* tetragonal Zr₃Te(110) grown on cubic AlAs(110): r2SCAN+rVV10 smallest cross-interface atomic separation 2.70 angstrom, interface dipole potential -0.629 eV
* I4/mmm SnF4(001) on P-4m2 Si3Ge(110) [diamond structure (100)]: r2SCAN+rVV10 smallest cross-interface atomic separation 1.58 angstrom, interface dipole potential 2.91 eV
* Pm-3m LaMg(111) on P63/mmc MoS2(0001): r2SCAN+rVV10 smallest cross-interface atomic separation 2.60 angstrom, interface dipole potential -1.21 eV
* I4/mmm WSi2(001) on P4/nmm WO3(001): r2SCAN+rVV10 smallest cross-interface atomic separation 1.65 angstrom, interface dipole potential -1.64 eV
* TaN(10-10) [P-6m2] grown on monoclinic Y₂SiO₅(10-1): r2SCAN+rVV10 smallest cross-interface atomic separation 2.14 angstrom, interface dipole potential 0.482 eV
* Pm-3m BaMoO3(110) on P63/mmc MnSb(10-10): r2SCAN+rVV10 smallest cross-interface atomic separation 1.88 angstrom, contact potential across the interface -1.31 eV
* Fm-3m ZrN(100) on Fd-3m C(111), fit 3: r2SCAN+rVV10 smallest cross-interface atomic separation 2.30 angstrom
* tetragonal Nb₄O₅(100) grown on tetragonal AlInP₂(100) [zincblende (110)]: r2SCAN+rVV10 smallest cross-interface atomic separation 1.77 angstrom, interface dipole potential -1.16 eV
* cubic LaPb₃(110) grown on hexagonal AlN(11-20): r2SCAN+rVV10 smallest cross-interface atomic separation 2.50 angstrom, interface dipole potential -0.452 eV
* orthorhombic CaPtO₃(001) grown on tetragonal SnO₂(100): r2SCAN+rVV10 smallest cross-interface atomic separation 1.97 angstrom
* cubic ScPt(110) grown on tetragonal ScPO₄(110): r2SCAN+rVV10 smallest cross-interface atomic separation 2.15 angstrom, interface dipole potential -0.389 eV
* hexagonal Mg(0001) grown on monoclinic LaTaO₄(100): r2SCAN+rVV10 smallest cross-interface atomic separation 2.04 angstrom, interface dipole potential 1.56 eV
* Fm-3m Co2MnGe(100) on Fm-3m CaS(100): r2SCAN+rVV10 smallest cross-interface atomic separation 2.52 angstrom, interface dipole potential 1.04 eV
* hexagonal TiB₂(10-12) grown on cubic Ca₄Al₆O₁₃(100): r2SCAN+rVV10 smallest cross-interface atomic separation 2.07 angstrom, interface dipole potential 2.33 eV
* monoclinic YNbO₄(010) grown on monoclinic B₄C(010): r2SCAN+rVV10 smallest cross-interface atomic separation 1.42 angstrom, interface dipole potential -0.320 eV
* cubic Fe(110) grown on orthorhombic Si₂CN₄(100): r2SCAN+rVV10 smallest cross-interface atomic separation 2.07 angstrom, interface dipole potential 0.0370 eV